{"compound": "NiSi2P3", "space_group": "Imm2", "system": "-3% [001] uniaxial strain", "method": "PET-MAD-S 1.6 (machine-learned potential)", "volume [Å³ per atom]": 17.1}